DFT results

* H-Ge(100) surface (2×1, 1 H on each dimer atom), etch step Br2(g) → Br (held as an anion, near the surface but with no covalent bond to it) + Br (on a further Ge and a further Ge), with the surface's Ge-Ge parted (the first reaction of Br2 near the Ge-Ge back bond of (*Ge)2GeBr2; once the site has reacted with 1 HBr), periodic slab with a lateral area of 1.28 nm²: transition-state theory on r²SCAN+rVV10 (remark: this method missed its lab check on barriers; another bond may react more easily) log₁₀ of the barrier-crossing rate (s⁻¹ per free site) from the gas phase at 25 °C and 1 Torr 2.0, log₁₀ of the barrier-crossing rate (s⁻¹ per free site) from the gas phase at 250 °C and 1 Torr 2.0, log₁₀ of the barrier-crossing rate (s⁻¹ per free site) from the gas phase at 600 °C and 1 Torr 2.0, log10(k/s⁻¹) for barrier crossing from the adsorbed state at 25 °C 5.2, log10(k/s⁻¹) for barrier crossing from the adsorbed state at 250 °C 8.2, log10(k/s⁻¹) for barrier crossing from the adsorbed state at 600 °C 9.8